First-principles data

With r²SCAN, we obtain for C14 Laves phase DyOs$_2$(10-11) surface (a half-occupied layer of Os termination above DyOs) a surface energy γ of 2.31 J/m².
With r²SCAN, we obtain for the (001) surface of CaMg2Ga [Cmcm] (ending in Mg over CaGa) a surface energy γ of 0.90 J/m².